[DFT-r2SCAN] IrSi₇O₁₆ in C2: bulk modulus B0 = 31 GPa
[r²SCAN+rVV10] Sr₂(O₂)F₂ in C2/m: bulk modulus B0 = 80 GPa
[DFT-r2SCAN] Ta₃Au₂N in P4₁32: bulk modulus B0 = 253 GPa
[DFT-r2SCAN] Li2PtIn in F-43m: bulk modulus B0 = 81 GPa
[DFT-r2SCAN] Sc₅Al in Cmcm: bulk modulus B0 = 63 GPa
[DFT-r2SCAN] AgInSnSe₄ in I4̄: bulk modulus B0 = 28 GPa
[DFT-r2SCAN] CuAlTeSe in Cc: bulk modulus B0 = 63 GPa
[r²SCAN+rVV10] BaBrCl in P4/nmm: bulk modulus B0 = 33 GPa
[DFT-r2SCAN] Sn(PO4)F in C2/c: bulk modulus B0 = 71 GPa
[r²SCAN+rVV10] LiRh in P6̄m2: bulk modulus B0 = 121 GPa
[DFT-r2SCAN] Co₂AlSi₂ in P3̄m1: bulk modulus B0 = 197 GPa
[r²SCAN+rVV10] MnGeTe₃ in R3̄: bulk modulus B0 = 31 GPa